HISS gives interstitial O in amorphous In-Ga-Zn oxide (In:Ga:Zn = 1:3:6) (at a site where it rests at charge 0 as a peroxide ion, with O bonded to Ga at 1.92 Å, Zn at 2.02 Å, and O bonded to Zn at 2.05 Å, Zn at 2.06 Å, In at 2.65 Å) (remark: a learned potential made the glass; not checked against measurements, and a related check on crystals missed; one site in one model) a transition level ε(0/2-) measured down from the CBM of 1.63 eV and a transition level ε(0/2-) measured from the VBM of 1.79 eV.
DFT-r2SCAN gives an interstitial O2 molecule in amorphous In-Ga-Zn oxide (In:Ga:Zn = 2:1:1) (at a site beside a void where it rests at charge 0 as a triplet O2 molecule, with O bonded to In at 2.61 Å, and O bonded to Zn at 2.30 Å) (remark: a learned potential made the glass; not checked against measurements, and a related check on crystals missed; one site in one model; includes a lasting rearrangement of the glass) a transition level ε(0/2-) measured down from the CBM of 0.64 eV, a transition level ε(0/-) measured down from the CBM of 0.75 eV and a transition level ε(-/2-) measured down from the CBM of 0.54 eV.
DFT-HSE06 predicts that amorphous indium gallium oxide (In:Ga = 1:1 in atomic ratio) with interstitial hydrogen (sample #5, 180 atoms) (remark: a learned potential made the glass; not checked against measurements; the RPA puts such levels lower in energy) has an E_c − E(+1/-1) between the ground-state sites of the two charge states (q = -1: hydride only) of -0.99 eV and an E_c − E(+1/-1), lowest-energy site for each charge state of -0.66 eV.
DFT-HSE06 gives a-InGaZnO (In:Ga:Zn = 1:1:2) with one O atom replaced by N (at an O site with original bond lengths of 1.92 and 1.95 Å (Zn–O) and 2.11 Å (In–O)) (remark: a learned potential made the glass; not checked against measurements, and a related check on crystals missed; the RPA puts such levels lower in energy; one site in one model; includes a lasting rearrangement of the glass) a transition level ε(+/-) measured down from the CBM of 0.47 eV.
DD-PBE0 gives a molecule of O2 occupying an interstice in an amorphous oxide of In and Zn in the atomic ratio 2:1 (at a site beside a void where it rests at charge 0 as a triplet O2 molecule, with O bonded to Zn at 2.18 Å, In at 2.62 Å, and O bonded to In at 2.59 Å) (remark: a learned potential made the glass; not checked against measurements, and a related check on crystals missed; one site in one model) a transition level ε(0/2-) measured down from the CBM of 0.73 eV.
DFT-HSE06 predicts that a-InGaZnO (In:Ga:Zn = 4:2:3) with one O atom replaced by N (O site, d(In–O) = 2.07, 2.10, 2.17 Å in the defect-free cell) (remark: a learned potential made the glass; not checked against measurements, and a related check on crystals missed; a single hole may be bound too weakly; one site in one model) has a donor ionization energy (+/0) of 0.61 eV, a transition level ε(0/-) measured down from the CBM of 0.31 eV, a transition level ε(+/0) measured from the VBM of 1.59 eV and an acceptor ionization energy (0/-) of 1.89 eV.
HSE06 (relaxed in HSE06) predicts that nitrogen substituting for oxygen in amorphous indium gallium oxide with In:Ga = 1:2 (at an O site originally bonded to Ga at 1.79 Å, Ga at 1.83 Å) (remark: a learned potential made the glass; not checked against measurements, and a related check on crystals missed; the RPA puts such levels lower in energy; one site in one model) has a transition level ε(+/-) measured down from the CBM of 0.93 eV.
DD-PBE0 predicts that H_i in a-In-Ga-Zn-O (In:Ga:Zn = 2:1:3) (sample #3, 162 atoms) (remark: a learned potential made the glass; not checked against measurements) has an E_c − E(+1/-1) between the ground-state sites of the two charge states (q = -1: hydride only) of -0.52 eV and an E_c − E(+1/-1), lowest-energy site for each charge state of -0.31 eV.
HSE06 (relaxed in HSE06) gives O_i in a-In-Ga-Zn-O (In:Ga:Zn = 2:3:1) (site where the 0 charge state forms a peroxide anion, each O coordinated to two In, at 2.16 and 2.26 Å for one O and 2.16 and 2.24 Å for the other) (remark: a learned potential made the glass; not checked against measurements, and a related check on crystals missed; one site in one model; the glass itself moved as HSE06 relaxed it) a transition level ε(0/-) measured down from the CBM of 1.35 eV, a transition level ε(-/2-) measured down from the CBM of 1.53 eV, a transition level ε(0/2-) measured from the VBM of 1.31 eV, an acceptor ionization energy (0/-) of 1.40 eV and a transition level ε(-/2-) measured from the VBM of 1.22 eV.
DD-PBE0 gives amorphous gallium zinc oxide (Ga:Zn = 5:1 in atomic ratio) with interstitial hydrogen (mean value over the sites) (remark: a learned potential made the glass; not checked against measurements) a (+1/-1) transition level below the conduction band minimum (only hydride configurations counted for charge -1) of 0.26 eV.
HISS gives a V_O filled by two H in amorphous In-Ga-Zn-O, In:Ga:Zn = 1:4:1 (mean value over the sites) (remark: a learned potential made the glass; not checked against measurements) a transition level ε(2+/0) measured down from the CBM of 0.21 eV and a (+2/0) charge transition level below the conduction band minimum, after any downhill hop in each charge state of 0.27 eV.
DFT-r2SCAN predicts that fluorine substituting for oxygen in amorphous indium gallium oxide with In:Ga = 3:1 (O site, d(In–O) = 2.14, 2.19, 2.28 Å in the defect-free cell) (remark: a learned potential made the glass; not checked against measurements; one site in one model; in a larger cell the conduction band may take its electrons) has a transition level ε(+/-) measured down from the CBM of -1.79 eV.